Calculated properties

At the DFT (r2SCAN) level, Al₄AuPd₂Ni [#166] shows an electric field gradient Vzz at Ni of 0.59 ×10²¹ V/m², an EFG asymmetry (Ni) of 0.00, a size of the Ni NMR quadrupolar coupling CQ of 2.30 MHz, a highest nuclear quadrupole resonance frequency of nickel of 1.15 MHz, an electric field gradient Vzz at Pd of 0.74 ×10²¹ V/m² and an EFG asymmetry (Pd) of 0.00. At the DFT (r2SCAN) level, In₅NiSc₃ [#189] shows an electric field gradient Vzz at Sc of -0.82 ×10²¹ V/m², an EFG asymmetry (Sc) of 0.47, a size of the Sc NMR quadrupolar coupling CQ of 4.35 MHz, a highest nuclear quadrupole resonance frequency of scandium of 0.910 MHz, an electric field gradient Vzz at Ni of 1.59 ×10²¹ V/m² and an EFG asymmetry (Ni) of 0.00. According to DFT (r2SCAN), InNb₂Ta₃ [#12] has an electric field gradient Vzz at In of 6.62 ×10²¹ V/m², an EFG asymmetry (In) of 0.40, a size of the In NMR quadrupolar coupling CQ of 124 MHz and a highest nuclear quadrupole resonance frequency of indium of 20.3 MHz. According to DFT (r2SCAN), RhCo₄Fe₃ [#123] has an electric field gradient Vzz at Co of 0.44 ×10²¹ V/m², an EFG asymmetry (Co) of 0.02, a size of the Co NMR quadrupolar coupling CQ of 4.47 MHz, a highest nuclear quadrupole resonance frequency of cobalt of 0.957 MHz, an electric field gradient Vzz at Rh of 2.13 ×10²¹ V/m² and an EFG asymmetry (Rh) of 0.00. According to r²SCAN+rVV10, Ba₆AsTe₂Cl₃ [#12] has an electric field gradient Vzz at As of 2.41 ×10²¹ V/m², an EFG asymmetry (As) of 0.01, a size of the As NMR quadrupolar coupling CQ of 18.1 MHz, a highest nuclear quadrupole resonance frequency of arsenic of 9.06 MHz, an electric field gradient Vzz at Te of 5.05 ×10²¹ V/m² and an EFG asymmetry (Te) of 0.03. At the r²SCAN+rVV10 level, KAgZnS2 [Cmme] shows an electric field gradient Vzz at Zn of 1.78 ×10²¹ V/m², an EFG asymmetry (Zn) of 0.51, a size of the Zn NMR quadrupolar coupling CQ of 5.24 MHz, a highest nuclear quadrupole resonance frequency of zinc of 1.50 MHz, an electric field gradient Vzz at S of 2.81 ×10²¹ V/m² and an EFG asymmetry (S) of 0.56. At the DFT (r2SCAN) level, SrAg4Zn2 [I4/mmm] shows an electric field gradient Vzz at Zn of 0.26 ×10²¹ V/m², an EFG asymmetry (Zn) of 0.00, a size of the Zn NMR quadrupolar coupling CQ of 0.773 MHz and a highest nuclear quadrupole resonance frequency of zinc of 0.232 MHz. At the r²SCAN+rVV10 level, AgSrSCl [#166] shows an electric field gradient Vzz at S of 0.42 ×10²¹ V/m², an EFG asymmetry (S) of 0.00, a size of the S NMR quadrupolar coupling CQ of 0.702 MHz, a highest nuclear quadrupole resonance frequency of sulfur of 0.351 MHz, an electric field gradient Vzz at Cl of -0.90 ×10²¹ V/m² and an EFG asymmetry (Cl) of 0.00. According to DFT (r2SCAN), Fe₂MgY₂ [#127] has an electric field gradient Vzz at Fe of -2.25 ×10²¹ V/m² and an EFG asymmetry (Fe) of 0.71. According to r²SCAN+rVV10, C₄H₂₀MnN₄Te₂ [#15] has an electric field gradient Vzz at Mn of 5.05 ×10²¹ V/m², an EFG asymmetry (Mn) of 0.13, a size of the Mn NMR quadrupolar coupling CQ of 40.3 MHz, a highest nuclear quadrupole resonance frequency of manganese of 12.1 MHz, an electric field gradient Vzz at Te of 82.3 ×10²¹ V/m² and an EFG asymmetry (Te) of 0.08. At the DFT (r2SCAN) level, IrAgLa₂O₆ [#148] shows an electric field gradient Vzz at O of 7.91 ×10²¹ V/m², an EFG asymmetry (O) of 0.32, a size of the O NMR quadrupolar coupling CQ of 4.90 MHz and a highest nuclear quadrupole resonance frequency of oxygen of 1.44 MHz. According to DFT (r2SCAN), Ti4Ni3Rh2 [C2/m] has an electric field gradient Vzz at Rh of -7.88 ×10²¹ V/m² and an EFG asymmetry (Rh) of 0.70. According to DFT (r2SCAN), GaRhYLa [#38] has an electric field gradient Vzz at Rh of -16.0 ×10²¹ V/m², an EFG asymmetry (Rh) of 0.84, an electric field gradient Vzz at Ga of -1.48 ×10²¹ V/m², an EFG asymmetry (Ga) of 0.77, a size of the Ga NMR quadrupolar coupling CQ of 6.13 MHz and a highest nuclear quadrupole resonance frequency of gallium of 3.36 MHz. At the r²SCAN+rVV10 level, LaPoCl [P4/nmm] shows an electric field gradient Vzz at La of -1.25 ×10²¹ V/m², an EFG asymmetry (La) of 0.00, a size of the La NMR quadrupolar coupling CQ of 6.25 MHz, a highest nuclear quadrupole resonance frequency of lanthanum of 1.34 MHz, an electric field gradient Vzz at Po of -18.2 ×10²¹ V/m² and an EFG asymmetry (Po) of 0.00. According to r²SCAN+U, Mn₄MgO₈ [#44] has an electric field gradient Vzz at Mg of 0.57 ×10²¹ V/m², an EFG asymmetry (Mg) of 0.80, a size of the Mg NMR quadrupolar coupling CQ of 2.73 MHz and a highest nuclear quadrupole resonance frequency of magnesium of 0.746 MHz. At the DFT (r2SCAN) level, Rh₇Sr₄P₆ [#229] shows an electric field gradient Vzz at Sr of 8.69 ×10²¹ V/m², an EFG asymmetry (Sr) of 0.00, a size of the Sr NMR quadrupolar coupling CQ of 64.1 MHz, a highest nuclear quadrupole resonance frequency of strontium of 10.7 MHz, an electric field gradient Vzz at P of 1.97 ×10²¹ V/m² and an EFG asymmetry (P) of 0.04. At the DFT (r2SCAN) level, Cm₂PoO₂ [#139] shows an electric field gradient Vzz at Po of -1.73 ×10²¹ V/m², an EFG asymmetry (Po) of 0.00, an electric field gradient Vzz at O of 0.21 ×10²¹ V/m², an EFG asymmetry (O) of 0.00, a size of the O NMR quadrupolar coupling CQ of 0.132 MHz and a highest nuclear quadrupole resonance frequency of oxygen of 0.040 MHz. According to r²SCAN+rVV10, C₃₄H₂₈O₂ [#2] has an electric field gradient Vzz at O of -17.7 ×10²¹ V/m², an EFG asymmetry (O) of 0.28, a size of the O NMR quadrupolar coupling CQ of 11.0 MHz and a highest nuclear quadrupole resonance frequency of oxygen of 3.24 MHz. According to r²SCAN+U, CoLi₂Cl₄ [#10] has an electric field gradient Vzz at Co of 8.70 ×10²¹ V/m², an EFG asymmetry (Co) of 0.25, a size of the Co NMR quadrupolar coupling CQ of 88.4 MHz and a highest nuclear quadrupole resonance frequency of cobalt of 18.8 MHz. At the DFT (r2SCAN) level, Al₂Cu₃Mg₂ [#166] shows an electric field gradient Vzz at Mg of -0.77 ×10²¹ V/m², an EFG asymmetry (Mg) of 0.00, a size of the Mg NMR quadrupolar coupling CQ of 3.69 MHz, a highest nuclear quadrupole resonance frequency of magnesium of 1.11 MHz, an electric field gradient Vzz at Al of 1.04 ×10²¹ V/m² and an EFG asymmetry (Al) of 0.00. At the r²SCAN+rVV10 level, C₁₈H₃₀N₄S₂ [#2] shows an electric field gradient Vzz at S of -23.7 ×10²¹ V/m², an EFG asymmetry (S) of 0.75, a size of the S NMR quadrupolar coupling CQ of 39.7 MHz and a highest nuclear quadrupole resonance frequency of sulfur of 21.6 MHz. According to r²SCAN+rVV10, TcCl3 [R-3m] has an electric field gradient Vzz at Tc of 7.18 ×10²¹ V/m², an EFG asymmetry (Tc) of 0.76, a size of the Tc NMR quadrupolar coupling CQ of 22.4 MHz and a highest nuclear quadrupole resonance frequency of technetium of 3.55 MHz. According to DFT (r2SCAN), La2Au3GaGe4 [P-4m2] has an electric field gradient Vzz at La of 3.07 ×10²¹ V/m², an EFG asymmetry (La) of 0.76, a size of the La NMR quadrupolar coupling CQ of 15.3 MHz, a highest nuclear quadrupole resonance frequency of lanthanum of 3.08 MHz, an electric field gradient Vzz at Ga of -8.21 ×10²¹ V/m² and an EFG asymmetry (Ga) of 0.00. According to DFT (r2SCAN), Ni₄SrSi₆ [#121] has an electric field gradient Vzz at Sr of 8.00 ×10²¹ V/m², an EFG asymmetry (Sr) of 0.00, a size of the Sr NMR quadrupolar coupling CQ of 59.0 MHz, a highest nuclear quadrupole resonance frequency of strontium of 9.83 MHz, an electric field gradient Vzz at Ni of -1.65 ×10²¹ V/m² and an EFG asymmetry (Ni) of 0.95. At the DFT (r2SCAN) level, Ca₃SiP₄ [#62] shows an electric field gradient Vzz at Si of -2.58 ×10²¹ V/m² and an EFG asymmetry (Si) of 0.55. According to r²SCAN+U+rVV10, FeRb₂Br₄ [#2] has an electric field gradient Vzz at Fe of 19.4 ×10²¹ V/m² and an EFG asymmetry (Fe) of 0.04. According to DFT (r2SCAN), Zr₂Sc₄S₉ [#165] has an electric field gradient Vzz at Zr of -8.40 ×10²¹ V/m², an EFG asymmetry (Zr) of 0.00, a size of the Zr NMR quadrupolar coupling CQ of 35.7 MHz and a highest nuclear quadrupole resonance frequency of zirconium of 10.7 MHz. At the r²SCAN+rVV10 level, C6H20N3O8P [P21] shows an electric field gradient Vzz at P of 4.54 ×10²¹ V/m² and an EFG asymmetry (P) of 0.26. According to r²SCAN+U, RhFeCoO₄ [#91] has an electric field gradient Vzz at Co of 1.01 ×10²¹ V/m², an EFG asymmetry (Co) of 0.69, a size of the Co NMR quadrupolar coupling CQ of 10.3 MHz, a highest nuclear quadrupole resonance frequency of cobalt of 2.08 MHz, an electric field gradient Vzz at Fe of 0.34 ×10²¹ V/m² and an EFG asymmetry (Fe) of 0.99. According to r²SCAN+rVV10, C₃H₅NO [#14] has an electric field gradient Vzz at O of -13.0 ×10²¹ V/m², an EFG asymmetry (O) of 0.65, a size of the O NMR quadrupolar coupling CQ of 8.07 MHz, a highest nuclear quadrupole resonance frequency of oxygen of 2.26 MHz, an electric field gradient Vzz at N of -5.33 ×10²¹ V/m² and an EFG asymmetry (N) of 0.39. According to DFT (r2SCAN), AuZnF₆ [#148] has an electric field gradient Vzz at Zn of -6.92 ×10²¹ V/m², an EFG asymmetry (Zn) of 0.20, a size of the Zn NMR quadrupolar coupling CQ of 20.4 MHz, a highest nuclear quadrupole resonance frequency of zinc of 6.08 MHz, an electric field gradient Vzz at F of 25.1 ×10²¹ V/m² and an EFG asymmetry (F) of 0.16. According to DFT (r2SCAN), BiYTeO₆ [#163] has an electric field gradient Vzz at Y of 10.6 ×10²¹ V/m², an EFG asymmetry (Y) of 0.00, an electric field gradient Vzz at Bi of -1.64 ×10²¹ V/m², an EFG asymmetry (Bi) of 0.00, a size of the Bi NMR quadrupolar coupling CQ of 16.7 MHz and a highest nuclear quadrupole resonance frequency of bismuth of 2.79 MHz.